Calculated properties

formula, case, functional, remark, adsorption energy (negative if bound) [eV]
"EtSH adsorbed on fluorinated wurtzite ZnO(10-10), with 11.9 F per nm²", "molecular adsorption, coverage 0.75 nm⁻²", rev-vdW-DF2//r2SCAN+rVV10, "not checked against measurements; the surface is metastable, as it has a lower form; a bond of the surface opens", -1.09
CF3COOH adsorbed on OH-terminated amorphous HfO2 (6.7 OH nm⁻²), "molecular adsorption, coverage 0.84 nm⁻²", r2SCAN+rVV10 in VASP, "not checked against measurements; one small patch, and a learned potential made the glass; at best metastable, as a reacted form is lower in r2SCAN+rVV10; a bond of the surface opens", -1.36
SiMe3(NMe2) adsorbed on bare monoclinic WO3(001), "molecular adsorption, coverage 0.92 nm⁻²", rev-vdW-DF2//r2SCAN+rVV10, not checked against measurements, -0.64
adsorbed HCl on rutile GeO2(110) after fluorination to 5.6 terminal plus 5.6 bridging F per nm², "molecular adsorption, coverage 0.93 nm⁻²", ωB97M-V//r2SCAN+rVV10, not checked against measurements; depends on the slab's thickness, -0.26